First-principles data

Na1 Tl3 (Pm-3m, cubic) by linear response in PBEsol => electron-phonon coupling λ 1.29